Simulation summary

With r²SCAN, we obtain for Y3PtAu2 (P4/mmm, No. 123) a bulk modulus B0 of 102 GPa. Calculations on arsenopyrite-type RuSbTe (P21/c) with r²SCAN yield a bulk modulus B0 of 118 GPa. Calculations on Ca3CuAu6Ge4 (Imm2, No. 44) with r²SCAN yield a bulk modulus B0 of 86 GPa. Calculations on Ti4V2Mo5 (P-1) with r²SCAN yield a bulk modulus B0 of 175 GPa. Calculations on Sr2PdPtZn (Imm2, No. 44) with r²SCAN yield a bulk modulus B0 of 63 GPa. Calculations on Zr5Ga3S (P63/mcm, No. 193) with r²SCAN yield a bulk modulus B0 of 124 GPa. Calculations on Sr4Au3Zn (Pmm2, No. 25) with r²SCAN yield a bulk modulus B0 of 38 GPa. With r²SCAN, we obtain for La4PtO7 (C2/m) a bulk modulus B0 of 128 GPa.